HSE06 run on CaF2 (space group Fm-3m), N on F's site finished: nearest-neighbour N–F distance, charge state +1 = 1.47 angstrom, off-centre displacement of the N atom at charge +1 = 1.03 angstrom, nearest-neighbour N–Ca distance, charge state -1 = 2.28 angstrom, off-centre displacement of the N atom at charge -1 = 0.00 angstrom, nearest-neighbour N–Ca distance, charge state -2 = 2.16 angstrom, off-centre displacement of the N atom at charge -2 = 0.00 angstrom